First-principles data

Hf<sub>5</sub>Ga<sub>2</sub>N<sub>3</sub> [R-3m], neutral Ga-on-N antisite defect (GaN) (site 1 of 2), calculated in a cell of 40 atoms; r2SCAN meta-GGA; average displacement of first-nearest-neighbor atoms away from the defect site 0.182 Å; greatest distance moved by any host atom 0.185 Å
Ru<sub>5</sub>Ni<sub>6</sub>Co [Immm]; PET-OMat-S (machine-learned potential); Hill-averaged shear modulus G<sub>H</sub> 103.5 GPa; E<sub>VRH</sub> 268.9 GPa; largest normal-mode wavenumber at the simulation cell's Brillouin-zone center 246.8 cm-1; Poisson's ratio from the Hill-averaged bulk and shear moduli 0.299; v<sub>L</sub> (polycrystal) 5.873 km/s; S-wave velocity of the polycrystalline material 3.143 km/s
LuPtP [P-6m2], (11-20) surface, 4.1 Å film; r2SCAN meta-GGA; average nearest-neighbor distance 2.507 Å; vertical distance between the film's topmost and bottommost nuclei 2.131 Å; minimum distance between any two atoms 2.366 Å
ZnSiO<sub>3</sub> [Ibam], substitutional As on the Zn site (AsZn), on 1 of 8 sublattice sites; r2SCAN meta-GGA (remark: doubtful: it includes the strain energy of another functional's geometry); energy of substitution 4.22 eV
Sn<sub>3</sub>Ge<sub>3</sub>Se<sub>3</sub>STe<sub>2</sub> [Cm]; PET-OMat-S (machine-learned potential); ΔH<sub>f</sub> -0.27 eV/atom
ZnBi<sub>2</sub>MnO<sub>6</sub> [R3], neutral interstitial H atom (H<sub>i</sub>), calculated in a cell of 30 atoms; HSE06 hybrid DFT; calculated largest E<sub>g</sub> near the Fermi energy 2.001 eV; calculated ε(lowest unoccupied) − ε(highest occupied) 2.001 eV; total magnetic moment per cell 10 Bohr magnetons; largest local magnetic moment (spin contribution) 3.425 Bohr magnetons
Ti<sub>3</sub>Nb<sub>2</sub>Al<sub>2</sub>C<sub>3</sub> [R3m]; DFT-LDA; D(E) averaged from about 0.4 eV below to about 0.4 eV above E<sub>F</sub> 0.357 states/eV per atom
Rb2CdSn [Cmcm], neutral Sn vacancy, 32-atom cell, from the pure elements; PET-OMat-S (machine-learned potential); defect formation energy 1.32 eV
Cr<sub>2</sub>InS<sub>4</sub> [I4<sub>1</sub>/amd], substitutional Co on the Cr site (CoCr), on 1 of 8 sublattice sites; PBEsol+DMFT; maximum dynamically screened moment of a d shell in the paramagnetic state 3.214 Bohr magnetons; largest instantaneous d-shell magnetic moment 3.436 Bohr magnetons
ReW4S9Te [Cm, no. 8]; rVV10; ΔH<sub>f</sub> -0.68 eV/atom
cubic perovskite BaZrO<sub>3</sub>, substitutional Ir on the Zr site (IrZr), on 1 of 8 sublattice sites; r2SCAN-L (remark: doubtful: it includes the strain energy of another functional's geometry); energy of substitution 8.70 eV
Sc<sub>3</sub>Ir<sub>2</sub>Zn [P4/mmm], (110)-oriented surface, film thickness 6.7 Å; SG4; E<sub>vac</sub> − E<sub>F</sub> 3.78 eV
Ca<sub>2</sub>Cu<sub>4</sub>Zn<sub>3</sub>Al [P-4m2], neutral Cu-on-Zn antisite defect (CuZn) (4-fold site), 30-atom supercell, referenced to the pure elements; r2SCAN+rVV10; defect formation energy 0.41 eV
Ga3AlNAs3 [Pmm2], Ti substituting for Ga (site 3 of 3), 1 in 12; r2SCAN meta-GGA; energy of substitution -1.72 eV
GdNbO4 [C2/c], (010) surface, 5.5 Å film; PBEsol+SOC; total magnetic moment per atom 1.16 μ_B/atom
GaPbIO6 [P312], (11-20) surface, 10.3 Å film; HSE06 hybrid DFT; γ<sub>surf</sub> 0.94 J/m2